First-principles data

Calculations on the cubic GaAs(100)/monoclinic HfSe3(001) interface with r²SCAN+rVV10 yield a work of separation of 0.331 J/m², a shortest distance across of 2.54 Å and an interface dipole of -0.529 eV.
Calculations on the cubic GaAs(100)/tetragonal HfO2(001) interface with r²SCAN+rVV10 yield a work of separation of 0.490 J/m², a shortest distance across of 1.99 Å and an interface dipole of 0.340 eV.
Calculations on BeGa on amorphous Al2O3 with DFT (r2SCAN) (remark: a learned potential made the glass; this method failed a lab check: effective work function on HfO₂) yield an effective work function of 3.76 eV.
With r²SCAN+rVV10, we obtain for the orthorhombic As2O5(101)/tetragonal BaAl2Te4(100) interface a work of separation of 0.618 J/m², a shortest distance across of 1.75 Å and an interface dipole of 1.54 eV.
Calculations on P63/m Nb3Te4(10-10) on F-43m CdTe(110) with r²SCAN+rVV10 yield a shortest distance across of 2.84 Å and an interface dipole of -0.634 eV.
Calculations on the γ-Sr2GeSe4(100)/monoclinic As2Te3(001) interface, coincidence cell 2 with r²SCAN+rVV10 yield a work of separation of 0.438 J/m², a shortest distance across of 2.59 Å and an interface dipole of -1.06 eV.
With r²SCAN+rVV10, we obtain for the L10 NbIr(110)/cubic InP(110) interface (remark: this method failed a lab check: work of separation) a work of separation of 3.01 J/m².
With r²SCAN+rVV10, we obtain for the body-centered tetragonal In(101)/cubic Ni3Ge(111) interface, coincidence cell 2 a work of separation of 2.16 J/m², a shortest distance across of 2.48 Å and a contact potential of -1.08 eV.